DFT results

Within PBEsol on rescaled r2SCAN geometries, an extra Cl atom in amorphous Ru37Ta37N26 (in one cell, at the highest saddle of the easiest endless path, with nearby atoms Ru 2.25, Ru 2.26, Ru 2.33, Ru 2.37, Ru 2.44, Ta 2.47 Å away, without zero-point energy) (remark: not checked against measurements; an unconverged hop may be higher; for H in metallic glasses such barriers are mostly above the measured ones; a learned potential made the glass) is found to have an activation energy of permeation (per atom, from Cl2 gas) of 3.31 eV. The etch step (*NH)2(*O)Si(OH) + HF(g) + HF(g) → (*NH)(*O)SiF(OH) + *NH2 + HF(g) (HF breaking the Si-N back bond, with a second HF as the proton's relay) on NH₂/OH/NH-terminated a-Si₂N₂O (1.7, 3.4 and 3.4 groups/nm², respectively) (fourfold-coordinated Si, initially 1.62/1.66 Å from its O neighbors and 1.70/1.73 Å from its N neighbors, 1.73 Å bond dissociates, 1.18 nm² simulation cell) was studied in HSE06-D3(BJ)//r2SCAN+rVV10 (remark: not checked against measurements; one patch of a glass that a learned potential made; one site of one small amorphous model; the surface is metastable, as it has a lower form), where its co-adsorption energy of both molecules before reaction (negative if bound) equals -1.60 eV. Within r²SCAN, a Ga atom (bonded to 4 O; 2.70 Å from the defect) at an O vacancy holding one H (charge -1; as H on metal; the missing O was bonded to 3 Ga; nearest metals Ga at 1.8 Å, Ga at 1.8 Å, Ga at 1.9 Å, Zn at 3.6 Å and Ga at 3.6 Å) in non-crystalline Ga-Zn oxide of metal composition Ga:Zn = 5:1 (remark: not checked against measurements; a learned potential made the glass; metals trap two of the electrons; without the cell's charged background, about 0.2 eV higher per unit of positive charge; with the core hole its sign may differ) is found to have an initial-state Ga 1s binding-energy shift (relative to its element's mean in the defect-free film) of -0.37 eV and an initial-state Ga 1s binding-energy shift (relative to the same atom without the defect) of -0.36 eV. Interstitial C in C (Fd-3m) (net spin 1 μB at charge +1 and 0 μB at charge 0) was studied in DD-r2SCAN (remark: a lower electronic state was found; the spin is unsure; may be a broken-symmetry spin state; such values missed their lab check), where its emission width at 0 K (electron capture at charge +1) equals 0.25 eV and its emission width at 0 K (hole capture at charge 0) equals 0.35 eV. Within rev-vdW-DF2, gaseous Ca(C14H23)2(thf) (C14H23 has SMILES CC(C)c1cc(C(C)C)c(C(C)C)[cH-]1) (from a hypothetical C2/c polymorph, 2 formula units per primitive cell, isotypic with the Sr analogue) is found to have a lowest harmonic wavenumber of 17 cm-1. Within HSE, a B(Mg) center in Mg₃CdTe₄ (P-43m, no. 215) (ordered alloy) (remark: spin-orbit coupling matters here, and is left out; the host's gap may be too narrow; this method missed its lab check) is found to have a transition level above valence band (+1/-1) of 2.37 eV and a transition level below conduction band (+1/-1) of 0.38 eV. A Ga atom (bonded to 4 O; to 5 O without the defect; 1.99 Å from the defect) at an O vacancy (charge +2; the missing O was bonded to 1 In, 1 Ga and 2 Zn; nearest metals Ga at 2.0 Å, Zn at 2.1 Å, Zn at 2.5 Å, In at 2.7 Å and Ga at 3.5 Å) in amorphous 1:3:2 indium-gallium-zinc oxide was studied in r²SCAN (remark: not checked against measurements; a learned potential made the glass; includes a lasting rearrangement of the glass; without the cell's charged background, about 0.2 eV higher per unit of positive charge; with the core hole its sign may differ), where its initial-state Ga 1s binding-energy shift (relative to its element's mean in the defect-free film) equals 0.23 eV and its initial-state Ga 1s binding-energy shift (relative to the same atom without the defect) equals 0.81 eV. Within HSE06 on r2SCAN+rVV10 geometries, monoclinic Hf₀.₅Zr₀.₅O₂ (P21/c) alloyed with Y and V at 9.38% and 9.38% of the metal sites, respectively (fully relaxed, single Hf₁₃Zr₁₃Y₃V₃O₆₄ SQS) (remark: not checked against measurements; the polar phase is strongly distorted) is found to have a highest filled level relative to the polar Pca21 phase's (aligned at the anions) of 0.09 eV and a lowest empty level relative to the polar Pca21 phase's (aligned at the anions) of -0.04 eV. The As(Si)-Cl(C) complex in 4H-silicon carbide (P6₃mc, no. 186) (4H polytype, charge 0, on the Si site with 4 C at 1.89 to 1.90 Å and the C site with 4 Si at 1.88 to 1.90 Å, atom: Si with 3 C at 1.85 Å and 3 Si at 2.48 to 2.50 Å, 2.6 Å from the defect) was studied in HSE06 ΔSCF on r2SCAN geometries (remark: such values missed their lab check; the frozen core may make Si's shifts 10 to 20% too large), where its core-level Si 2p binding-energy shift (relative to the same site in the perfect crystal) equals -1.19 eV and its core-level Si 2p binding-energy shift (relative to the mean over Si's sites in the perfect crystal) equals -1.21 eV. Within r2SCAN with HSE06 band edges, Gd on Al's site in ScAl7N8 (Cm) (an ordered alloy, on the 2a site with 4 N neighbours at a mean 1.91 Å) is found to have an only stable charge of 0.00 e. the elementary step *N₂H₄ → 2 *NH₂ on Mo(321) in the presence of 9.0 preadsorbed CO species per nm² (cell cross-section 1.11 nm^2) was studied in optB88-vdW//rev-vdW-DF2 (remark: the same calculation in rev-vdW-DF2 missed its lab check on clean surfaces' barriers; the layer rearranges into a lower form than its reference; the layer has a lower arrangement that the search missed; counts from the reactant's rearranged layer; the search may have missed a lower arrangement of the layer), where its activation barrier from the adsorbed reactant equals 0.39 eV. Within r²SCAN, an In atom (bonded to 6 O; 2.99 Å from the defect) at interstitial H (charge -1; as H on metal; nearest metals Ga at 1.5 Å, Ga at 1.7 Å, Ga at 2.9 Å, In at 3.0 Å and In at 3.3 Å) in amorphous In-Ga oxide (In:Ga = 1:1) (remark: such values missed their lab check, which had only other elements; a learned potential made the glass; usually not the lowest form at this charge) is found to have a quadrupole coupling C_Q of ¹¹⁵In of -228 MHz and a field-gradient asymmetry η of 0.50. Within ωB97X-D3(BJ), gaseous CrO2H(NMe2) (name: (dimethylamido)hydridodioxochromium) is found to have a zero-point energy of 2.672 eV. Within RPBE//r2SCAN+rVV10, the reaction O-Ta(NMe2)4* + NH2 → O-Ta(NMe2)3(NMeCH2)* + NH3 (hydrogen abstraction by a radical; following O-H* + Ta(NMe2)5 → O-Ta(NMe2)4* + HNMe2; the grafted Ta is bonded to one O of the surface) on (101)-oriented alpha-cristobalite SiO₂ with a silanol number of 4.9 OH/nm2 (all single silanols) (slab area 1.63 nm² per cell) (remark: not checked against measurements; depends by tenths of an eV on whether the radical is hydrogen-bonded; depends on whether the radical takes a hydrogen bond) is found to have an activation barrier (from the adsorbed state) of -0.02 eV, a transition-state energy (relative to the separated reactants) of -0.05 eV, a reverse barrier (from the adsorbed products) of 0.95 eV and an overall barrier (largest rise from any state to a later one, desorption included) of 0.00 eV. The bound B–vacancy pair, with the vacancy on the Nb site, in niobium(IV) carbide (NbC) (Fm-3m, no. 225) (B coordinated by 3 C, vacancy formation energy included, B from B₂H₆ releasing H₂, removed Nb referenced to elemental Nb) was studied in RPBE on rescaled r2SCAN geometries (remark: not checked against measurements; the defect's cell may have distorted, which slightly raises its energy), where its solution energy (without zero-point energy) equals 4.46 eV and its solution energy (with zero-point energy from r2SCAN) equals 4.15 eV. Within r2SCAN + harmonic transition-state theory, Cl migration by the interstitial mechanism in CoSi (P213) (under 1 bar of Cl2, as if the solution stayed dilute and no compound formed) (remark: not checked against measurements; the small cell strains the interstitial, raising its energy; the small cell strains the saddle, raising its energy; one saddle of the network is mostly a move of host atoms, with an assumed prefactor; an unconverged hop may be higher; a lower path may have been missed) is found to have a log10 of the permeability in atoms/(m s) (100 °C) of -113.2, a log10 of the permeability in atoms/(m s) (400 °C) of -55.4 and a log10 of the permeability in atoms/(m s) (800 °C) of -28.6. Within GGA-PBEsol, tungsten as a solute on the (111) face of iridium (Ir) (Fm-3m, no. 225) (with respect to substitutional W on a mid-terrace top-layer Ir site, unreconstructed stepped (332) surface with 12.5 Å wide terraces separated by close-packed, {111}-microfaceted B steps, one W every 8.1 Å along the step direction) (remark: not checked against measurements) is found to have a site energy (in place of a step-edge Ir atom) of 0.06 eV, a site energy (in place of a top-layer Ir atom at the step's foot) of -0.44 eV, a site energy (attached to the step as an adatom, with the extra Ir atom at the bulk's energy) of 1.16 eV and a site energy (as an adatom on the terrace, with the extra Ir atom at the bulk's energy) of 2.26 eV. A Hf atom (bonded to 6 O at 2.02 to 2.21 Å and 1 H at 2.15 Å; bonded to the added H; 3.2 Å into the monoclinic HfO2(010) from the electrode's outer plane) at H on O's site (1.8 Å into the monoclinic HfO2(010) from the electrode's outer plane) in a stack of Mo(110)/m-HfO₂(010)/Mo(110) stack with 5.6 extra O atoms per nm² was studied in r2SCAN ΔSCF (remark: atoms' shifts narrowly missed their lab check; one small model of the interface; a final state screened by an electron from the metal, up to 1 eV under the poorly screened one; the oxide's binding energies are probably too high), where its difference of the Hf 4f binding energy from that of gaseous HfF4 (the solid's counted from the Fermi level, and the gas's from the vacuum level) equals -8.71 eV. Within r²SCAN, a Zn atom (bonded to 4 O; 3.97 Å from the defect) at an O vacancy (charge 0; the missing O was bonded to 1 In and 3 Zn; nearest metals Zn at 1.3 Å, Zn at 1.5 Å, Zn at 2.1 Å, In at 2.6 Å and In at 3.4 Å) in amorphous In-Zn oxide (In:Zn = 1:5) (remark: such values missed their lab check; a learned potential made the glass; includes a lasting rearrangement of the glass) is found to have a quadrupole coupling C_Q of ⁶⁷Zn of 23.5 MHz and a field-gradient asymmetry η of 0.43. the reaction SiH2CH3* → CH3* + SiH2* on Mo/Si-terminated tetragonal MoSi2(110) was studied in r2SCAN+rVV10//rev-vdW-DF2 (remark: not checked against measurements), where its reaction energy (each species adsorbed separately) equals 0.14 eV. An N atom (in C8H20N2Si; bonded to 2 C and Si, and to Ru of the surface) of reacted SiH2(NEt2)2 (split into C8H20N2Si (on O and Ru) and 2 × H (on Ru)) on Ru(0001), with a quarter layer of O in hcp hollows (2×2) (coverage 0.57 per nm²) was studied in r2SCAN ΔSCF on r2SCAN+rVV10 geometries (remark: its lab check passed, but had no case like this; other products may be lower), where its core-level N 1s binding energy (from the Fermi level, calibrated to one measured line) equals 398.49 eV. Within HSE06 on r2SCAN geometries, a Zn atom (neighbours O at 1.94, 1.99 and 2.02 Å; H at 1.58 Å; nearest metal In at 2.95 Å; 1.58 Å from the defect) at an O vacancy holding one H (charge 0; as H on metal; the missing O was bonded to 2 In and 2 Zn; nearest metals In at 1.7 Å, In at 2.1 Å, Zn at 2.5 Å, Zn at 2.7 Å and Zn at 2.9 Å) in amorphous 5:1:6 indium-gallium-zinc oxide (remark: a learned potential made the glass; it may ionize in a larger cell; this form is never the stable one in HSE06) is found to have a net s spin on the atom (in its PAW sphere) of 0.015 electrons, a net p spin on the atom (in its PAW sphere) of 0.014 electrons and a net d spin on the atom (in its PAW sphere) of 0.002 electrons. A Cl atom (bonded to Al, and to Zn of the surface; Cl-Al 2.46 Å, Cl-surface Zn 2.63 Å) of intact adsorbed AlCl3 on hydroxylated wurtzite ZnO(0001) surface with 5.6 OH per nm² in bridge sites (surface coverage 0.92 nm⁻²) was studied in r2SCAN ΔSCF on r2SCAN+rVV10 geometries (remark: not checked against measurements; the slab has an unscreened polarization field; partly dissociated, with a bond stretched by over 18%; at best metastable, as a reacted form is lower; a bond of the surface opens), where its core-level Cl 2p3/2 binding-energy shift (relative to Cl bonded to Al in gaseous AlCl3) equals -5.08 eV, its initial-state part of the Cl 2p3/2 shift (relative to Cl bonded to Al in gaseous AlCl3) equals -3.38 eV and its final-state (screening) part of the Cl 2p3/2 shift (relative to Cl bonded to Al in gaseous AlCl3) equals -1.70 eV. Within r2SCAN on HSE06 geometries, the Zn(Ga)-Zr(Ga) complex in monoclinic gallia (charge +1, spin 1/2, on the Ga site with 4 O at a mean 1.84 Å and the Ga site with 6 O at a mean 2.00 Å, about C1 symmetry, nucleus: Ga with 4 O at 1.83 to 1.88 Å, 3.25 Å from the atom with the most spin) is found to have a quadrupole coupling eQVzz/h of ⁶⁹Ga of 20.1 MHz and a net spin on the atom (in its Voronoi cell) of -0.003 electrons. Within ωB97X-D3(BJ), the gas-phase abstraction Ru(cymene)(tmm) + F → Ru(cyclo[C(C(CH3)2)CHCHC(CH3)CHCH])(tmm) + HF (cymene: p-cymene, tmm: trimethylenemethane) is found to have an activation entropy at 298 K and 1 bar (from separated reactants, doublet path) of -127.5 J/(mol K) and a zero-point contribution to the activation enthalpy (from separated reactants, doublet path) of -11.5 kJ/mol. La_Ti in a-TiSi (averaged over sites) was studied in PBEsol on r2SCAN geometries (remark: not checked against measurements; a learned potential made the glass; some hops differ from the host atom's; sites were chosen for an easy hop of the host's atom), where its binding energy to a neighbouring Ti vacancy (positive if they attract) equals 0.88 eV. Within r²SCAN, an O atom (bonded to 2 Ga and 2 Zn at 1.85 to 2.25 Å) in non-crystalline Ga-Zn oxide of metal composition Ga:Zn = 1:1 (non-defective cell, melt-quench realization 4) (remark: such values missed their lab check; a learned potential made the glass) is found to have a quadrupole coupling C_Q of ¹⁷O of -3.46 MHz and a field-gradient asymmetry η of 0.87. Within r²SCAN, an Er(Al) center in normal spinel magnesium aluminum oxide is found to have a Bader charge of the Er atom (defect charge 0) of 2.12 e. (111) cleavage of beryllium selenide (BeSe) (F-43m, no. 216) (complementary Be- and Se-terminated surfaces, initial interplanar distance 2.24 Å at the cleavage plane) was studied in r²SCAN, where its traction (at a rigid opening of 0.15 Å) equals 10.1 GPa, its traction (at a rigid opening of 0.3 Å) equals 15.4 GPa, its traction (at a rigid opening of 0.45 Å) equals 17.9 GPa, its traction (at a rigid opening of 0.6 Å) equals 18.7 GPa, its traction (at a rigid opening of 0.65 Å) equals 18.8 GPa and its traction (at a rigid opening of 0.8 Å) equals 18.5 GPa. Within r2SCAN with a full core hole, the mean spectrum of 8 random O atoms in reduced-density amorphous InGaZnO₄ (ρ = 4.75 g cm⁻³) (sample 5, generated by quenching, no defect introduced, smeared by 1 eV, energy axis anchored to the peak position measured for ZnO) (remark: such values missed their lab check; a learned potential made the glass) is found to have an onset of the O K-edge absorption (where the cross-section reaches 0.25 Mb) of 532.18 eV, a centroid of the O K-edge absorption (over 528 to 548 eV) of 538.61 eV and a peak energy of the O K-edge absorption (the only peak) of 535.5 eV. Vanadium at an interstitial site in ditungsten nitride (W₂N) (I4₁/amd, no. 141) was studied in r²SCAN, where its Bader charge of V equals 0.64 e, its magnetic moment of V equals 0 μB, its relaxation volume equals 19.7 Å³, its shortest V-N distance equals 2.11 Å and its shortest V-W distance equals 2.21 Å. The etch step (*Ge)2(*SiH)Ge• + CHF3(g) → (*Ge)2(*SiH)GeF + CHF2(g) (the dangling bond taking F from CHF3) on hydrogen-passivated Si₀.₅Ge₀.₅(100)-2×1 surface with a single H bonded to every dimer atom (supercell cross-section 1.22 nm²) was studied in transition-state theory on RPBE//r2SCAN+rVV10 (remark: r2SCAN+rVV10 missed its lab check on barriers; one random arrangement of the alloy; semilocal DFT tends to lower or remove radicals' barriers), where its log10 of the rate of crossing the barrier in s⁻¹ (from the gas at 1 Torr, per free site, 25 °C) equals -19.9, its log10 of the rate of crossing the barrier in s⁻¹ (from the gas at 1 Torr, per free site, 250 °C) equals -10.0 and its log10 of the rate of crossing the barrier in s⁻¹ (from the gas at 1 Torr, per free site, 600 °C) equals -4.4.